Calculated properties

surface reaction MoCl4(ads) + B(ads) → MoCl3(ads) + BCl(ads) on Mo(321) | harmonic transition-state theory on optB88-vdW//rev-vdW-DF2 (remark: the same calculation in rev-vdW-DF2 missed its lab check on barriers; a lower path, on which other bonds change too, may exist; a reactant or product has no intact minimum) | log10 of the forward rate constant in s⁻¹ at 200 °C, per site at unit coverages 0.9 | log10 of the forward rate constant in s⁻¹ at 300 °C, per site at unit coverages 2.9 | log10 of the forward rate constant in s⁻¹ at 400 °C, per site at unit coverages 4.3
the reaction PO* → O* + P* on Ru(10-15) | harmonic transition-state theory on optB88-vdW//rev-vdW-DF2 (remark: the same calculation in rev-vdW-DF2 missed its lab check on barriers) | log10 of the forward rate coefficient in s⁻¹ at 200 °C 7.8 | log10 of the forward rate coefficient in s⁻¹ at 300 °C 8.6 | log10 of the forward rate coefficient in s⁻¹ at 400 °C 9.2 | common logarithm of the rate constant of the back reaction in s⁻¹ per site, at 300 °C and unit coverages 0.2